an isolated Be⁰–Cl⁰ atom pair (lowest state identified, atoms colliding head-on, vs. initial relative kinetic energy) was studied in scalar-relativistic r2SCAN (remark: not checked against measurements), where its distance of closest approach (at 1 eV) equals 1.304 Å, its distance of closest approach (at 3 eV) equals 1.251 Å, its distance of closest approach (at 10 eV) equals 1.126 Å, its distance of closest approach (at 30 eV) equals 0.940 Å, its distance of closest approach (at 100 eV) equals 0.658 Å and its distance of closest approach (at 300 eV) equals 0.441 Å.

the reaction SiCl2N(C(CH3)(NCH(CH3)2))(CH(CH3)2)* → SiClN(C(CH3)(NCH(CH3)2))(CH(CH3)2)* + Cl* on Ni-terminated δ-Ni2Si(100) (axes b < a < c) was studied in harmonic transition-state theory on r2SCAN+rVV10//rev-vdW-DF2 (remark: the same calculation in rev-vdW-DF2 missed its lab check on barriers; the barrier may be too low, as DFT didn't follow the whole path), where its log10 of the forward rate constant in s⁻¹ (200 °C) equals 10.2, its log10 of the forward rate constant in s⁻¹ (300 °C) equals 10.7, its log10 of the forward rate constant in s⁻¹ (400 °C) equals 11.0 and its log10 of the backward rate constant in s⁻¹ (300 °C, per site at unit coverages) equals 5.4.

the gas-phase dissociation TaF5(PH3)⁺ (in loosely held pieces) → TaF4(PH3)⁺ + F was studied in ωB97M-V//ωB97X-D3(BJ) (remark: not checked against measurements), where its dissociation energy at 0 K equals 2.96 eV.

the gas-phase reaction MoCl5(NH3) → MoCl5 + NH3 was studied in a collision-limit estimate on ωB97M(2)//PBE0-D3(BJ) (remark: not checked against measurements), where its log10 of an upper bound on the high-pressure rate constant in s⁻¹ (200 °C) equals 6.1, its log10 of an upper bound on the high-pressure rate constant in s⁻¹ (300 °C) equals 8.2 and its log10 of an upper bound on the high-pressure rate constant in s⁻¹ (400 °C) equals 9.6.

an N dangling bond (backed by two Si) near the interface of Si3N4 on the polar faces of GaN (3.3 Å into the amorphous Si3N4 from interface 1, the Ga face, (0001), of GaN against Si3N4) was studied in HISS (remark: one site in one model; the defect moves or rebonds away from this site; the same calculation in HSE06 missed its lab check), where its transition level above valence band of GaN (0/-1) equals 1.04 eV.

Within scalar-relativistic r2SCAN, an isolated Ru⁰–Lu⁰ atom pair (positive sign corresponds to δ+ on Lu, lowest electronic state obtained) is found to have a dipole moment (0.35 Å apart) of 0.23 D, a dipole moment (0.4 Å apart) of 2.48 D, a dipole moment (0.45 Å apart) of -1.32 D, a dipole moment (0.5 Å apart) of 1.28 D, a dipole moment (0.6 Å apart) of 0.62 D and a dipole moment (0.7 Å apart) of 2.76 D.

Within r²SCAN, an O atom (bonded to 4 In; 3.83 Å from the defect) at interstitial H (charge +1; as a hydroxyl; nearest metals Zn at 2.3 Å, In at 2.6 Å, In at 2.7 Å, In at 2.7 Å and Zn at 3.0 Å) in amorphous multicomponent oxide with In, Ga and Zn cations in a mole ratio of 5:1:3 (remark: not checked against measurements; a learned potential made the glass; without the cell's charged background, about 0.2 eV higher per unit of positive charge; with the core hole its sign may differ) is found to have an initial-state O 1s binding-energy shift (relative to its element's mean in the defect-free film) of 0.54 eV and an initial-state O 1s binding-energy shift (relative to the same atom without the defect) of 0.14 eV.

Within transition-state theory on RPBE//r2SCAN+rVV10, the etch step (*O)3SiF + CHF3(g) → (*O)2SiF2 + *OCHF2 (CHF3 breaking the Si-O back bond) on F-terminated α-cristobalite SiO2(101) (4.9 F nm⁻²) (1.63 nm² slab model) (remark: r2SCAN+rVV10 missed its lab check on barriers) is found to have a log10 of the rate of crossing the barrier in s⁻¹ (from the gas at 1 Torr, per free site, 25 °C) of -50.9, a log10 of the rate of crossing the barrier in s⁻¹ (from the gas at 1 Torr, per free site, 250 °C) of -28.2 and a log10 of the rate of crossing the barrier in s⁻¹ (from the gas at 1 Torr, per free site, 600 °C) of -15.8.

an isolated Sc⁰–Co⁰ atom pair (lowest state identified, atoms colliding head-on, vs. initial relative kinetic energy) was studied in scalar-relativistic Hartree-Fock (remark: not checked against measurements), where its distance of closest approach (at 10 eV) equals 1.509 Å, its distance of closest approach (at 30 eV) equals 1.159 Å, its distance of closest approach (at 100 eV) equals 0.898 Å, its distance of closest approach (at 300 eV) equals 0.694 Å, its distance of closest approach (at 1000 eV) equals 0.508 Å and its distance of closest approach (at 3000 eV) equals 0.3405 Å.

a freestanding ZrO2 membrane with (010) faces and 6 cation layers, derived from the polar oIII polymorph (Pca2_1) (uncapped clean surfaces, c-axis polar) was studied in LDA on r2SCAN+rVV10 geometries (remark: not checked against measurements), where its surface energy (mean of both faces) equals 1.93 J/m², its energy relative to the bulk monoclinic (P21/c) phase equals 578.2 meV per cation, its energy of the crystal that it was cut from relative to the bulk monoclinic (P21/c) phase equals 40.1 meV per cation and its magnitude of the difference between its faces' vacuum levels equals 0.00 eV.

Within LAK + Boltzmann transport with a constant mean free path, YRuSi (Pnma) (r2SCAN structure, axes b < a < c) (remark: the same calculation in r2SCAN missed its lab check; so anisotropic that a polycrystal's value can lie far from the mean) is found to have an ordinary weak-field Hall coefficient at 295 K (negative if electron-like) (field along a) of 3.98 ×10⁻¹⁰ m³/C, an ordinary weak-field Hall coefficient at 295 K (negative if electron-like) (field along b) of 9.80 ×10⁻¹⁰ m³/C, an ordinary weak-field Hall coefficient at 295 K (negative if electron-like) (field along c) of 6.16 ×10⁻¹⁰ m³/C and an ordinary weak-field Hall coefficient at 295 K (negative if electron-like) (averaged over directions) of 6.65 ×10⁻¹⁰ m³/C.

w-BeO:Mg with Mg at 25% of cation sites (fully relaxed Be36Mg12O48 supercell, one special quasi-random structure) was studied in r2SCAN+rVV10 (remark: not checked against measurements), where its static permittivity perpendicular to c (at fixed strain) equals 7.47, its static permittivity along c (at fixed strain) equals 9.39, its optical permittivity perpendicular to c equals 2.93 and its optical permittivity along c equals 2.98.

An O atom (neighbours Zn at 1.94 Å (which has 4 O), Ga at 1.99 Å (5 O), In at 2.19 Å (6 O), In at 2.37 Å (6 O); 1.52 Å from the defect) at an O vacancy (charge +2; the missing O was bonded to 3 In and 1 Zn; nearest metals Zn at 2.1 Å, In at 2.2 Å, In at 2.3 Å, In at 2.3 Å and Ga at 3.4 Å) in amorphous multicomponent oxide with In, Ga and Zn cations in a mole ratio of 10:1:1 was studied in r2SCAN with half a core hole (remark: such values missed their lab check; a learned potential made the glass), where its shift of the onset of the O K-edge absorption (relative to the same atom without the defect) equals 0.28 eV and its shift of the centroid of the O K-edge absorption (relative to the same atom without the defect) equals -0.38 eV.

m-phase Hf0.5Zr0.5O2 (P21/c) containing gallium at 6.25% and tantalum at 6.25% of all cations (fully relaxed Hf14Zr14Ga2Ta2O64 supercell, one special quasi-random structure) was studied in r2SCAN+rVV10 (remark: not checked against measurements), where its Hill bulk modulus equals 189 GPa and its Hill shear modulus equals 91 GPa.

Within r2SCAN+rVV10, the removal of one surface atom as Cu(g) on initially bare Cu(110), after adsorbing 22.3 H per nm² (0.72 nm² cell) (remark: not checked against measurements; an upper bound) is found to have a removal energy (at the easiest site found, with any ligands taken from the surface) of 4.39 eV.

2D NbOBr2 (monolayer, NbOI2 prototype) (biaxial strain ε = +1%, zero polar displacement, lattice fixed to that of the polar phase) was studied in GGA-PBEsol (remark: not checked against measurements), where its energy relative to the polar form equals 58.72 meV per 8-atom cell.

An Al atom (in AlCl; bonded to Cl, and to 4 Mo of the surface) of reacted AlCl3 (split into AlCl (on Mo) and 2 × Cl (on Mo)) on bare (110)-oriented molybdenum surface (0.89 nm⁻² coverage) was studied in r2SCAN+rVV10 (remark: other products may be lower), where its bond length Al-Cl equals 2.10 Å, its shortest bond length Al-Mo (to the surface) equals 2.57 Å, its longest bond length Al-Mo (to the surface) equals 2.99 Å and its height above the adsorbate-free surface's top heavy atom equals 2.1 Å.

A surface Ta atom (bonded to 10 Ta, and to Cl of the adsorbate; level with the adsorbate-free surface's top heavy atom; one of 2 alike) beside reacted HCl (split into Cl (on Ta) and H (on Ta)) on bare (110)-oriented tantalum surface (0.81 nm⁻² coverage) was studied in r2SCAN ΔSCF on r2SCAN+rVV10 geometries (remark: other products may be lower), where its core-level Ta 4f7/2 binding energy (from the Fermi level, calibrated to one measured line) equals 22.07 eV, its core-level Ta 4f7/2 binding-energy shift (relative to the substrate's own line) equals 0.51 eV, its initial-state part of the Ta 4f7/2 shift (relative to the substrate's own line) equals 0.61 eV and its final-state (screening) part of the Ta 4f7/2 shift (relative to the substrate's own line) equals -0.10 eV.

the surface dissociation step CH3CN* + * → CH2CN* + H* on Ni/Si-terminated NiSi(111) was studied in r2SCAN+rVV10//rev-vdW-DF2 (remark: not checked against measurements), where its reaction energy (each species adsorbed separately) equals -0.25 eV.

a single Cu adatom at a close-packed step of Ag(100) was studied in transition-state theory on RPBE with r2SCAN+rVV10's prefactor (remark: the same calculation in r2SCAN+rVV10 missed its lab check on barriers), where its rate per path of hopping along the step's foot (25 °C) equals 7.1e+06 s⁻¹, its rate per path of hopping along the step's foot (100 °C) equals 1e+08 s⁻¹, its rate per path of hopping along the step's foot (250 °C) equals 2.1e+09 s⁻¹ and its rate per path of hopping along the step's foot (400 °C) equals 1.1e+10 s⁻¹.

The threading mixed (a+c) dislocation in InN (P63mc) (Burgers vector 1/3⟨11-23⟩, line along [0001], glide plane (1-100), core structure: 5/7 ring, dipole array with cores 21 Å apart) was studied in r²SCAN (remark: the same calculation in HSE06 missed its lab check; the cell has little or no gap, so it may not be converged; bands overlap or are partly filled), where its highest filled level above the bulk valence band (with a bulk gap of 0.08 eV) equals 0.47 eV and its lowest empty level above the bulk valence band (with a bulk gap of 0.08 eV) equals 0.45 eV.

Within r2SCAN+rVV10//rev-vdW-DF2, the surface dissociation step CH3C(CH3)CH3* + * → CH3C(CH2)CH3* + H* on N/Ti-terminated TiN(100) (remark: not checked against measurements) is found to have a reaction energy (each species adsorbed separately) of 0.62 eV.

the reaction SiHBr3* → SiBr3* + H* on Si-terminated tetragonal WSi2(112) was studied in optB88-vdW//rev-vdW-DF2 (remark: the same calculation in rev-vdW-DF2 missed its lab check), where its activation barrier from the adsorbed reactant equals 0.43 eV and its energy of the transition state relative to the gas-phase reactant equals -0.19 eV.

An O atom (neighbours Zn at 1.85 Å (which has 3 O), Zn at 1.93 Å (4 O), In at 2.04 Å (4 O); 2.91 Å from the defect) at an O vacancy (charge 0; the missing O was bonded to 1 In and 1 Ga; nearest metals In at 1.6 Å, Ga at 1.6 Å, In at 3.2 Å, Zn at 3.6 Å and Ga at 3.8 Å) in InGaZnO4 in a low-density amorphous state at 4.75 g/cm³ was studied in r2SCAN ΔSCF (remark: not checked against measurements; a learned potential made the glass), where its core-level O 1s binding-energy shift (relative to its element's mean in the defect-free film) equals 0.44 eV.

an isolated Zr⁰–Nb⁰ atom pair (state: lowest found, energy reference: free atoms) was studied in scalar-relativistic CCSD(T) (remark: not checked against measurements), where its interaction energy (1.1 Å apart) equals 118.2 eV, its interaction energy (1.2 Å apart) equals 72.62 eV, its interaction energy (1.3 Å apart) equals 43.52 eV, its interaction energy (1.4 Å apart) equals 25.00 eV, its interaction energy (1.5 Å apart) equals 13.20 eV and its interaction energy (1.6 Å apart) equals 5.820 eV.

Within HSE06 on r2SCAN geometries, an ordered alloy with Ga substituting for 1 of 16 Si atoms in elemental silicon (Si) (Fd-3m) (cell formula Si15Ga, SG F-43m, charge 0, tensile axis [111], other σ_ij = 0) (remark: not checked against measurements; a rough estimate, from a coarse k-mesh; earlier instabilities weren't tested) is found to have an ideal tensile strength (estimated at r2SCAN's peak strain) of 21.4 GPa.

B on O's site in wurtzite BeO (P63mc) (in the growth that favours it most, with chemical potentials relative to the elements of -0.16 eV for B and -5.95 eV for O) was studied in r2SCAN with HSE06 band edges + a polaron self-interaction correction (remark: not checked against measurements), where its formation energy with Fermi level at valence band top (charge -2) equals 18.66 eV.

Within r2SCAN-D4/SMD//B3LYP-D4, the cleavage of the Si–H bond in the Si(SiH3)(SnH3)(OH)–H cluster model of SiGeSn by HF2⁻ in aqueous solution (extra explicit H2O: 3, etchant: 1 mol/L, pathway: direct, no adduct) (remark: this method missed its lab check; a lower path may exist) is found to have a Gibbs energy barrier at 25 °C (largest rise from the reactants or any minimum reached first) of 103.3 kJ/mol and a log10 of the Eyring rate per bond in s⁻¹ (25 °C, 1 mol/L of etchant) of -5.3.

A Ga atom (bonded to 4 O; to 5 O without the defect; 2.29 Å from the defect) at an O vacancy (charge +2; the missing O was bonded to 2 In and 1 Ga; nearest metals In at 2.2 Å, In at 2.2 Å, Ga at 2.3 Å, Ga at 3.5 Å and Ga at 3.5 Å) in amorphous In-Ga oxide (In:Ga = 1:1) was studied in r²SCAN (remark: such values missed their lab check; a learned potential made the glass), where its quadrupole coupling C_Q of ⁷¹Ga equals -16.2 MHz and its field-gradient asymmetry η equals 0.26.

w-GaN:In with In at 16.7% of cation sites (fully relaxed Ga40In8N48 supercell, one special quasi-random structure) was studied in r²SCAN (remark: not checked against measurements), where its longitudinal sound speed along c at open circuit equals 7.60 km/s.

An As atom (bonded to 1 As at 2.52 Å, 1 Ga at 2.53 Å and 1 In at 2.63 Å; 1.0 Å into the In0.5Ga0.5As from the interface) in a stack of As-terminated In0.5Ga0.5As(001) capped with Al2O3 was studied in PBEsol ΔSCF on HSE06 geometries (remark: atoms' shifts narrowly missed their lab check; one small model of the interface; the alloy is an ordered stand-in), where its core-level As 3d binding-energy shift (relative to the mean line inside the In0.5Ga0.5As) equals 0.22 eV, its initial-state part of the As 3d shift (relative to the mean line inside the In0.5Ga0.5As) equals 0.22 eV and its final-state (screening) part of the As 3d shift (relative to the mean line inside the In0.5Ga0.5As) equals 0.00 eV.

Within harmonic transition-state theory on RPBE//rev-vdW-DF2, AlH2(N(CH3)2)* → AlH2* + N(CH3)2* on Al/Co-terminated CoAl(110) is found to have a log10 of the forward rate constant in s⁻¹ (200 °C) of -5.0, a log10 of the forward rate constant in s⁻¹ (300 °C) of -2.2, a log10 of the forward rate constant in s⁻¹ (400 °C) of -0.3, a log10 of the backward rate constant in s⁻¹ (300 °C, per site at unit coverages) of 9.7 and a log10 of the reaction probability per collision from the gas (300 °C) of 0.0.